[r2SCAN+rVV10] Pm-3m TiTc(100) on P63/mmc BaAgP(10-10): d_min (film–substrate) = 2.44 angstrom, interface dipole potential = 0.398 eV